## Ag3Cu2NiBi2 (R3m, No. 160)
DFT (r2SCAN) results
formation energy: 0.25 eV per atom

## AuSbO2 (C2/m, No. 12)
SevenNet-l3i5 (machine-learned potential) results
formation energy: -0.72 eV per atom

## CsBaAs (P-62m, No. 189)
DFT (PBEsol) results
formation energy: -0.56 eV per atom

## Sc2Bi2Sb2S9 (Cm, No. 8)
rev-vdW-DF2 results
formation energy: -0.95 eV per atom

## Mg2Pt4AlGa3 (Fmm2, No. 42)
PET-OMAD-S (machine-learned potential) results
formation energy: -0.70 eV per atom

## RuPt2AgAl4 (R-3m, No. 166)
DFT (PBEsol) results
formation energy: -0.73 eV per atom

## Ni5Sn (R32), spins ferromagnetic
hybrid DFT (HSE06) results
remark: doubtful
formation energy: -0.13 eV per atom

## Cd2MgS2Se (Imm2, No. 44)
PET-MAD-S 1.6 (machine-learned potential) results
formation energy: -1.07 eV per atom